Computed values

the aqueous equilibrium [WO2(C3H2O4)(OH)2]²⁻ + C3H4O4 ⇌ [WO2(C3H2O4)2]²⁻ + 2 H2O, ligand, in any protonation state: malonate
functional: r²SCAN-D4/SMD//B3LYP-D4 with no outer waters
remark: not checked against measurements, and ωB97M-V/SMD's mean absolute error on binding constants is 9.3 log units
log K at 25 °C: 6.3

the aqueous equilibrium [TiO(OH)4]²⁻ + C2H5NO2 ⇌ [TiO(C2H3NO2)(OH)2]²⁻ + 2 H2O, ligand, in any protonation state: acetohydroxamate
functional: DLPNO-CCSD(T)/CBS//B3LYP-D4 plus ωB97M-V/SMD solvation with no outer waters
remark: not checked against measurements, and ωB97M-V/SMD's mean absolute error on binding constants is 9.3 log units
log K at 25 °C: 12.2

the aqueous equilibrium [TiO(OH)4]²⁻ + C7H6O3 ⇌ [Ti(C7H4O3)(OH)4]²⁻ + H2O, ligand, in any protonation state: salicylate
functional: ωB97M-V/C-PCM//B3LYP-D4 with no outer waters
remark: not checked against measurements, and ωB97M-V/SMD's mean absolute error on binding constants is 9.3 log units
log K at 25 °C: 15.5

ligand-exchange equilibrium [VO2(OH)2]⁻ + C6H6O2 ⇌ [VO(C6H4O2)(OH)2]⁻ + H2O in water, ligand, in any protonation state: catecholate
functional: ωB97M-V/SMD//B3LYP-D4 with 12 explicit outer waters
remark: not checked against measurements, and ωB97M-V/SMD's mean absolute error on binding constants is 2.5 log units
log K at 25 °C: 0.1
standard molar Gibbs energy of reaction at 25 °C: -0.4 kJ/mol